## Y₈PSe₄S₃ in R3̄m, rhombohedral, neutral carbon interstitial defect, 32-atom supercell
BEEF-vdW results
density of states within about 0.4 eV of the Fermi energy: 0.379 states/eV per atom

## AlCuNi₂ in I4̄m2, tetragonal, cobalt incorporated on the nickel sublattice (site 1 of 2), 1/16 substitution
PBEsol results
density of states within about 0.4 eV of the Fermi energy: 0.767 states/eV per atom
spin polarisation near the Fermi level: -4.14 %

## D03 Fe₃Ge, silver incorporated on the iron sublattice (next to 8 Fe), 1/24 substitution
PBEsol results
density of states within about 0.4 eV of the Fermi energy: 0.884 states/eV per atom
spin polarisation near the Fermi level: -8.75 %
net μ_spin per cell: 39.08 Bohr magnetons
highest spin magnetic moment among all atomic sites: 2.585 Bohr magnetons

## NbTi₃Zr₂N₆ in Pm, monoclinic, neutral zirconium-on-titanium antisite (site 3 of 3), 24-atom supercell
r2SCAN+rVV10 results
density of states within about 0.4 eV of the Fermi energy: 0.373 states/eV per atom

## Al₂PAs in R3̄m, rhombohedral, antimony incorporated on the arsenic sublattice, doped with 12.5% antimony
optB88-vdW results
density of states within about 0.4 eV of the Fermi energy: 0.326 states/eV per atom

## InAl3B4As8 in Cm, Sb substituting for As (site 6 of 8), 1 in 24
HISS results
density of states within about 0.4 eV of the Fermi energy: 0.016 states/eV per atom

## HfSnS3Te in Cm, neutral Hf vacancy (5-fold site), 24-atom cell
rVV10 results
density of states within about 0.4 eV of the Fermi energy: 0.156 states/eV per atom

## Ga₁₂FeY₄ in Im3̄m, cubic, neutral gallium vacancy (5-fold site), 34-atom supercell
PBEsol results
density of states within about 0.4 eV of the Fermi energy: 0.422 states/eV per atom
spin polarisation near the Fermi level: -17.46 %
highest spin magnetic moment among all atomic sites: 1.824 Bohr magnetons

## Cr3C2 in Cmcm
HSE03+SOC results
density of states within about 0.4 eV of the Fermi energy: 0.562 states/eV per atom

## AuY₅Se₄ in I4/m, tetragonal, zirconium incorporated on the yttrium sublattice (next to 2 Au and 4 Se), 1/20 substitution
r2SCAN results
density of states within about 0.4 eV of the Fermi energy: 0.388 states/eV per atom

## In₂ZnMg₅ in C2/m, monoclinic
SCAN+rVV10 results
density of states within about 0.4 eV of the Fermi energy: 0.360 states/eV per atom

## Y₈P₃Te₄Se in R3̄m, rhombohedral, lanthanum incorporated on the yttrium sublattice (next to 3 P and 3 Te), 1/16 substitution
r2SCAN+SOC results
density of states within about 0.4 eV of the Fermi energy: 0.365 states/eV per atom

## Y3AgIn3Ge2 in P31m, neutral Ag interstitial, 27-atom cell
OFR2 results
density of states within about 0.4 eV of the Fermi energy: 0.457 states/eV per atom

## SnCu₂SrSb₂ in P3̄m1, trigonal, neutral copper vacancy, 24-atom supercell
BEEF-vdW results
density of states within about 0.4 eV of the Fermi energy: 0.255 states/eV per atom

## Ni2CuAl4 in I4/mmm
r2SCAN results
density of states within about 0.4 eV of the Fermi energy: 0.385 states/eV per atom

## TiSnS4 in Pnc2, Al substituting for Sn, 1 in 4
GAM results
density of states within about 0.4 eV of the Fermi energy: 0.390 states/eV per atom

## Sn₃Au₂ in P6₃/mmc, hexagonal, neutral tin vacancy (4-fold site), 40-atom supercell
HSE06 results
density of states within about 0.4 eV of the Fermi energy: 0.363 states/eV per atom

## Ti4SnTe8 in I-4m2, neutral Te-on-Ti antisite, 26-atom cell
TM results
density of states within about 0.4 eV of the Fermi energy: 0.606 states/eV per atom
spin polarisation near the Fermi level: 21.21 %
net μ_spin per cell: 2.682 Bohr magnetons
highest spin magnetic moment among all atomic sites: 0.836 Bohr magnetons

## rhombohedral CuLaO₃, lead incorporated on the copper sublattice, 1/8 substitution
PBEsol results
density of states within about 0.4 eV of the Fermi energy: 0.279 states/eV per atom

## Ti₁₀Si₇ in P3̄1m, trigonal, aluminum incorporated on the silicon sublattice (12-fold site), 1/14 substitution
HSE06 results
density of states within about 0.4 eV of the Fermi energy: 0.517 states/eV per atom

## SnCu₃ in P6₃/mmc, hexagonal
optB88-vdW results
density of states within about 0.4 eV of the Fermi energy: 0.257 states/eV per atom

## NiV₃O₈ in C2, monoclinic, neutral oxygen vacancy (site 1 of 4), 24-atom supercell
PBEsol results
density of states within about 0.4 eV of the Fermi energy: 0.381 states/eV per atom
spin polarisation near the Fermi level: -80.05 %
net μ_spin per cell: 2.001 Bohr magnetons
highest spin magnetic moment among all atomic sites: 1.143 Bohr magnetons

## Ti₂Hf₂GeSi₇ in C2, monoclinic
LDA results
density of states within about 0.4 eV of the Fermi energy: 0.357 states/eV per atom

## Co₂NiGe₂ in Pmma, orthorhombic, indium incorporated on the germanium sublattice (9-fold site), 1/12 substitution
PBEsol results
density of states within about 0.4 eV of the Fermi energy: 0.765 states/eV per atom

## Ba2Pd6CuP in R-3m, Ag substituting for Cu, 1 in 4
PBEsol results
density of states within about 0.4 eV of the Fermi energy: 0.398 states/eV per atom

## AuCu3-type Ga₃Sc
vdW-DF2 results
remark: doubtful
density of states within about 0.4 eV of the Fermi energy: 0.361 states/eV per atom

## Cu9ZnGa2 in P4/mmm
r2SCAN+D3(BJ)-ATM+SOC results
density of states within about 0.4 eV of the Fermi energy: 0.276 states/eV per atom

## FeB-type TiSi in Pnma
HSE06 results
density of states within about 0.4 eV of the Fermi energy: 0.265 states/eV per atom

## ditantalum silicide in I4/mcm, tetragonal, hafnium incorporated on the tantalum sublattice, 1/16 substitution
PBEsol results
density of states within about 0.4 eV of the Fermi energy: 0.583 states/eV per atom

## ZnRhF6 in R-3
PBEsol results
density of states within about 0.4 eV of the Fermi energy: 0.622 states/eV per atom
spin polarisation near the Fermi level: -56.74 %
highest spin magnetic moment among all atomic sites: 0.571 Bohr magnetons

## CoLa₂MgC in P4/mmm, tetragonal, silicon incorporated on the carbon sublattice, 1/6 substitution
PBEsol results
density of states within about 0.4 eV of the Fermi energy: 0.719 states/eV per atom

## Mn23C6 in Fm-3m, Ti substituting for Mn (12-fold site), 1 in 23
PBEsol results
remark: doubtful
density of states within about 0.4 eV of the Fermi energy: 1.156 states/eV per atom
spin polarisation near the Fermi level: 2.50 %
net μ_spin per cell: 6.504 Bohr magnetons
highest spin magnetic moment among all atomic sites: 1.274 Bohr magnetons